DFT (r2SCAN) predicts that Al2Cu2PtNiTi2 (P-4m2) has a DOS at the Fermi level (SOC included) of 0.41 per eV per atom and a cohesive energy with SOC of 4.88 eV atom⁻¹.